[HSE12] Cl4 O4 Sc1 V3 (space group Fmm2): magnetic moment = 0.50 μB per atom
[r2SCAN meta-GGA] Co1 Mn1 Ni1 Pt1 (space group Pmmm), under biaxial strain of -0.75% in the (001) plane: magnetic moment = 1.71 μB per atom